AgAu2Sn4 (R-3m) by HSE12s (remark: doubtful) → N(E) within ~0.2 eV of EF 0.366 states/eV per atom
hexagonal N₃NbTa₂ (P6̄) by r²SCAN → N(E) within ~0.2 eV of EF 0.095 states/eV per atom
hexagonal EuPd₅ (P6/mmm), +1% biaxial strain in (0001), no Poisson relaxation by PBEsol → N(E) within ~0.2 eV of EF 2.729 states/eV per atom, spin polarization near the Fermi level 67.18 %, maximum atom-resolved spin moment 6.412 μB, energy relative to the unstrained structure 3.089 meV/atom, average in-plane normal stress (+ tensile, − compressive) 2.895 GPa
hexagonal ordered TiP₀.₅Sb₀.₅ (P6₃/mmc), uniaxial [112̄0] strain of +2%, laterally clamped by optB88-vdW → N(E) within ~0.2 eV of EF 0.423 states/eV per atom, energy relative to the unstrained structure 4.095 meV/atom, uniaxial stress (tension positive) 3.376 GPa
Ti5TeS3 (Cm) by LDA → N(E) within ~0.2 eV of EF 0.778 states/eV per atom
tetragonal CCo₂MgRh (P4/mmm) by LDA → N(E) within ~0.2 eV of EF 0.815 states/eV per atom, spin polarization near the Fermi level -36.33 %, maximum atom-resolved spin moment 0.411 μB
trigonal CdSe₃SnZn (P3m1) by rMS-RPBEl → N(E) within ~0.2 eV of EF 0.113 states/eV per atom
trigonal SSnTaTe₃ (P3m1) by HSEsol → N(E) within ~0.2 eV of EF 0.603 states/eV per atom
TiMo5 (Cmmm) by WC → N(E) within ~0.2 eV of EF 0.478 states/eV per atom
tetragonal Co₃Ru₃TiW (P4̄m2), (100)-plane biaxial strain: -1% by r²SCAN → N(E) within ~0.2 eV of EF 0.954 states/eV per atom, energy relative to the unstrained structure 2.725 meV/atom, average in-plane normal stress (+ tensile, − compressive) -3.501 GPa
trigonal Co₄PdPt (P3m1) by OFR2 → N(E) within ~0.2 eV of EF 0.790 states/eV per atom, spin polarization near the Fermi level -58.04 %, maximum atom-resolved spin moment 1.871 μB
tetragonal FeSi₂Ti₂ (P4/mbm), (100)-plane biaxial strain: +1.5% by LDA → N(E) within ~0.2 eV of EF 0.828 states/eV per atom, maximum atom-resolved spin moment 0.029 μB